Calculated properties

Within r²SCAN, tetragonal Al4PtSi2Sr (001) (space group P4/mmm) is found to have a surface energy of 0.78 J/m2.
monoclinic O8SnW2 (010) (space group P2/c) was studied in r²SCAN, where its surface energy equals 0.41 J/m2.
Within r²SCAN+rVV10, the (001) surface of KNa3InGa3BiSb15 (space group Pm) (remark: may be polar) is found to have a surface energy of 0.53 J/m2.
Within r²SCAN, cubic Co4CuInSe8 (100) (space group F-43m) (no spin) (remark: may be polar) is found to have a surface energy of 0.51 J/m2.
tetragonal Ba4HfO12Ti3 (100) (space group I4mm) was studied in r²SCAN, where its surface energy equals 1.46 J/m2.
tetragonal Ba5Sn3 (001) (space group I4/mcm) was studied in r²SCAN, where its surface energy equals 0.53 J/m2.
Within r²SCAN, cubic CaO2Sc (110) (space group Fd-3m) is found to have a surface energy of 1.05 J/m2.
The (102) surface of Sn3TeS6 (space group C2) was studied in r²SCAN+rVV10, where its surface energy equals 0.39 J/m2.
tetragonal Cd4Mn5SbTe8 (100) (space group I-4m2) was studied in r²SCAN+rVV10, where its surface energy equals 0.45 J/m2.
orthorhombic Sb2Se2Te (010) (space group Pnma) was studied in r²SCAN+rVV10, where its surface energy equals 0.22 J/m2.
The (210) surface of BaSr7Ga4Nb4O24 (space group P-43m) was studied in r²SCAN (remark: perhaps lowered by a distortion), where its surface energy equals 1.45 J/m2.
Within r²SCAN, tetragonal Br5Sn2Tl (102) (space group I4/mcm) is found to have a surface energy of 0.10 J/m2.
cubic ordered Hg0.5Cd0.5Te (211) (space group P213) was studied in r²SCAN, where its surface energy equals 0.22 J/m2.
Within r²SCAN, cubic BeCo2Si (110) (space group Fm-3m) is found to have a surface energy of 2.46 J/m2.
Within r²SCAN, hexagonal NbZn2 (21-30) (space group P63/mmc) is found to have a surface energy of 2.14 J/m2.
Within r²SCAN, cubic FeNi2O4 (311) (space group Fd-3m) is found to have a surface energy of 1.46 J/m2.
The (110) surface of CdAl2O4 (space group Pnma) was studied in r²SCAN, where its surface energy equals 1.67 J/m2.
Within r²SCAN+rVV10, the (0001) surface of RbHg3Cd3GeAs3S12 (space group R3) is found to have a surface energy of 0.53 J/m2.
Within GGA-PBEsol, the (511) surface of Fe5AlS8 (space group F-43m) (no spin) is found to have a surface energy of 0.97 J/m2.
orthorhombic CaH3K (001) (space group Pnma) was studied in r²SCAN, where its surface energy equals 0.49 J/m2.
tetragonal Cr2O5Si (112) (space group I41/amd) was studied in r²SCAN, where its surface energy equals 1.91 J/m2.
monoclinic O8SmTlW2 (22-1) (space group C2/c) was studied in r²SCAN+rVV10, where its surface energy equals 0.97 J/m2.
Within r²SCAN, hexagonal boron monoarsenide (10-10) (space group P63mc) is found to have a surface energy of 1.63 J/m2.
rhombohedral La2LiMg16 (12-32) (space group R3m) was studied in r²SCAN, where its surface energy equals 0.87 J/m2.
Within r²SCAN, the (100) surface of Ba4Pb3Ti4Nb4O24 (space group P-42m) is found to have a surface energy of 0.96 J/m2.
Within r²SCAN, the (001) surface of Cs2Cr3Te4 (space group C2/c) is found to have a surface energy of 0.07 J/m2.
monoclinic AlCu3GeS5 (010) (space group Cc) was studied in r²SCAN, where its surface energy equals 0.57 J/m2.
Within r²SCAN+rVV10, cubic PoSn (221) (space group Fm-3m) is found to have a surface energy of 0.43 J/m2.
rhombohedral ordered RuSe1.5S0.5 (02-21) (space group R-3) was studied in r²SCAN+rVV10, where its surface energy equals 1.72 J/m2.
orthorhombic cadmium metatitanate (120) (space group Pnma) was studied in r²SCAN, where its surface energy equals 1.04 J/m2.
The (100) surface of Pt2SeS (space group P-4m2) was studied in r²SCAN, where its surface energy equals 0.95 J/m2.
Within r²SCAN, rhombohedral Bi5Ir6S2 (0001) (space group R-3m) is found to have a surface energy of 0.29 J/m2.